DFT results

1. low-density a-InGaZnO4 (ρ = 5.24 g/cm³), O atom (bonded to 2 Ga and 1 Zn; 2.46 Å from the defect) at an O vacancy (charge +2; the missing O was bonded to 1 In and 2 Zn; nearest metals Zn at 2.2 Å, In at 2.4 Å, Zn at 3.0 Å, Ga at 3.1 Å and Ga at 3.2 Å): HSE06 on r²SCAN geometries (remark: such values missed their lab check; a learned potential made the glass) ¹⁷O quadrupole coupling C_Q (eQV_zz/h) 4.12 MHz